DFT results

1. Sc3Au2Cu (P4/mmm), (110) surface, 7.0 Å film: DFT (PBEsol) work function 3.6 eV
2. Zn3Ba4Ge (No. 25), germanium-site aluminum, 1 in 4: r2SCAN meta-GGA density of states within about 0.4 eV of the Fermi level 0.817 states/eV per atom
3. BaMgAgGa (R3m), neutral Ba interstitial, 32-atom cell, from the pure elements: HSE06 hybrid DFT (remark: doubtful: it includes the strain energy of another functional's geometry) formation energy 2.0 eV
4. CdCu2SiSe4 (No. 31), cadmium-site niobium, 1 in 4: r2SCAN meta-GGA net spin moment of the cell 1.005 μB, largest spin moment on one atom 0.762 μB